Crystal & Symmetry & System & Functional & Remark & Computed band gap [eV] \\
\hline
AuAg4 & - & film, in (001) orientation,, roughly 10 Å in thickness, a {100} face of the cubic parent, outermost silver substituted with palladium & DFT-LDA & - & 0.00 \\
V3Co7 & C2/m & (1 0 0)-oriented surface, d_slab = 12.4 Å & DFT (r2SCAN) & doubtful & 0.00 \\
BaTiS4 & C2/c & (001) surface, 5.6 Å film & HISS & - & 3.03 \\
HfTiMoCo & F-43m & - & hybrid DFT (HSE06) & - & 0.00 \\
NbCu2 & P6/mmm & (10-10)-oriented surface, d_slab = 11.0 Å & hybrid DFT (HSE06) & - & 0.00 \\
In2Te & - & film, in (100) orientation,, thickness ≈ 9 Å & hybrid DFT (HSE06) & - & 0.00 \\
WCrFeAl & F-43m & (1 1 0)-oriented surface, d_slab = 4.1 Å & hybrid DFT (HSE06) & - & 0.00 \\
VWTaC3 & P3m1 & (11-20)-oriented surface, d_slab = 7.6 Å & HISS+SOC & - & 0.00 \\